When a free-standing 2D crystal of CrGaS2Br2 is calculated with RPBE, the max. atomic spin moment m_s is 3.127 Bohr magnetons.